Mg-Lu-Ga compound Mg$_3$Lu$_4$Ga in P4/mmm, tetragonal, in the unit cell of Mg$_3$Y$_4$Ga | DFT-PBEsol | D(E) averaged from about 0.2 eV below to about 0.2 eV above E$_F$: 0.866 states/eV per atom
hcp Ru in P63/mmc | LDA (VWN) | D(E) averaged from about 0.2 eV below to about 0.2 eV above E$_F$: 0.790 states/eV per atom | mean magnitude of the group velocity on the Fermi surface: 6.807 10⁵ m/s
Pd-Ni-Ag-In compound Pd$_3$Ni$_2$AgIn$_2$ in R3m, rhombohedral | optB88-vdW | D(E) averaged from about 0.2 eV below to about 0.2 eV above E$_F$: 0.566 states/eV per atom
C40 TaSi$_2$, uniaxial ε_[11$\bar{2}$0] = +2%, ε$_⊥$ = 0 | mTASK | D(E) averaged from about 0.2 eV below to about 0.2 eV above E$_F$: 0.298 states/eV per atom
ZrTiIr in Imma, +0.5% biaxial strain in the (001) plane | DFT-PBEsol | D(E) averaged from about 0.2 eV below to about 0.2 eV above E$_F$: 0.800 states/eV per atom | strain-induced change in total energy: 0.622 meV atom⁻¹ | avg. in-plane stress (+ = tension): 1.282 GPa
Y-W compound Y$_2$W in I4/mmm, tetragonal, at p = 8 GPa | DFT-r2SCAN | D(E) averaged from about 0.2 eV below to about 0.2 eV above E$_F$: 1.372 states/eV per atom | mean magnitude of the group velocity on the Fermi surface: 3.436 10⁵ m/s
TaNb$_2$WC$_4$ (tantalum niobium tungsten carbide) in R3m, rhombohedral, in the unit cell of ZrNb$_2$WC$_4$ | DFT-r2SCAN | D(E) averaged from about 0.2 eV below to about 0.2 eV above E$_F$: 0.349 states/eV per atom
Mn-Ni compound Mn$_4$Ni$_5$ in I4/mmm, tetragonal | r2SCAN+rVV10 (remark: not the ground state) | D(E) averaged from about 0.2 eV below to about 0.2 eV above E$_F$: 0.617 states/eV per atom | degree of spin polarisation around E$_F$: -46.16 % | largest on-site spin moment: 3.677 μB